DFT results

According to r2SCAN, hexagonal Sn1 Ta1 (space group P6/mmm, no. 191) has a ρ of 10.80 g/cm3, a nearest-neighbor distance averaged over all atoms of 2.896 angstrom, a lattice constant a of 5.769 angstrom, a c of 4.795 angstrom and a mean Ta-site bond distance (CN = 10) of 2.899 angstrom. According to r2SCAN, β-GaN (-1% (110) biaxial strain) has a ρ of 6.166 g/cm3, a nearest-neighbor distance averaged over all atoms of 1.938 angstrom, a shortest Ga nearest-neighbour distance of 1.938 angstrom, a longest Ga–neighbour distance in the first coordination sphere of 1.946 angstrom and a lattice strain Δd/d_0 of the (110) planes of 0.564 %. When unstrained GaN (zincblende, F-43m) is measured, the density is 6.095 g/cm³. At the r2SCAN level, Ta4Mo (space group I4/m) shows a ρ of 15.53 g/cm3, a nearest-neighbor distance averaged over all atoms of 2.765 angstrom, a lattice constant a of 7.357 angstrom, a c of 3.238 angstrom and a mean Ta-site bond distance (CN = 14) of 3.028 angstrom. At the PBEsol level, K2AgNbO4 (space group I-4) shows a ρ of 3.768 g/cm3, a nearest-neighbor distance averaged over all atoms of 2.106 angstrom, a lattice constant a of 5.631 angstrom, a c of 9.534 angstrom and a mean Ag-site bond distance (CN = 4) of 2.304 angstrom. According to r2SCAN, SrClI (space group P4/nmm) has a ρ of 4.320 g/cm3, a nearest-neighbor distance averaged over all atoms of 3.158 angstrom, a lattice constant a of 4.816 angstrom, a c of 8.285 angstrom and a mean Cl-site bond distance (CN = 12) of 3.418 angstrom. Measurements on SrClI (phase not stated) find a density of 4.1 g/cm³ (Eu2+-doped). At the r2SCAN level, VIrSn (space group F-43m) shows a ρ of 10.83 g/cm3, a nearest-neighbor distance averaged over all atoms of 2.622 angstrom, a lattice constant a of 6.055 angstrom and a mean Sn-site bond distance (CN = 4) of 2.622 angstrom. According to r2SCAN, LuAuO (space group P4/nmm) has a ρ of 12.72 g/cm3, a nearest-neighbor distance averaged over all atoms of 2.423 angstrom, a lattice constant a of 3.796 angstrom, a c of 7.028 angstrom and a mean Lu-site bond distance (CN = 4) of 2.186 angstrom. According to r2SCAN, tetragonal Ir1 Pt1 Rh2 (space group I-4m2, no. 119) has a ρ of 17.34 g/cm3, a nearest-neighbor distance averaged over all atoms of 2.717 angstrom, a lattice constant a of 3.842 angstrom, a c of 7.695 angstrom and a mean Ir-site bond distance (CN = 12) of 2.718 angstrom.